Computed values

LaSrO₄ [Cm], biaxially strained by +2.25% in the (100) plane
functional: r²SCAN
energy relative to the unstrained cell: 4.186 meV/atom
mean in-plane stress, positive in tension: 1.783 GPa

InHgPTe [R3m], biaxially strained by +1.5% in the (101̄0) plane
functional: HSE06
energy relative to the unstrained cell: 3.973 meV/atom
mean in-plane stress, positive in tension: 1.400 GPa

Ge₈SiC [Imm2], biaxially strained by -1.2% in the (001) plane
functional: HSE06
energy relative to the unstrained cell: 3.127 meV/atom
mean in-plane stress, positive in tension: -2.100 GPa

SnHgCu₂Te₄ [I4̄2m], +0.75% shear deformation between [110] and [001]
functional: r2SCAN+D3(BJ)
energy relative to the unstrained cell: 0.145 meV/atom
shear stress: 0.207 GPa

Cd₂PbRb₂Se₄ [C2/m], uniaxial [010] strain of +1%
functional: r²SCAN
energy relative to the unstrained cell: 0.420 meV/atom
uniaxial stress, positive in tension: 0.426 GPa

Ag₅Pd [Cmmm], biaxially strained by +2.4% in the (100) plane
functional: EAM (force field)
energy relative to the unstrained cell: 4.374 meV/atom
mean in-plane stress, positive in tension: 1.602 GPa

SnSi6C [P-42m], +1.2% biaxial strain in the (001) plane
functional: GFN1-xTB (tight binding)
energy relative to the unstrained cell: 2.231 meV/atom
mean in-plane stress, positive in tension: 1.530 GPa

O1-nickel dioxide [P3̄m1], +3% shear deformation between [112̄0] and [0001]
functional: LDA+U
remark: doubtful: it relaxed to a cell whose proportions differ from the given one's by over 8%
energy relative to the unstrained cell: 0.503 meV/atom
shear stress: 0.618 GPa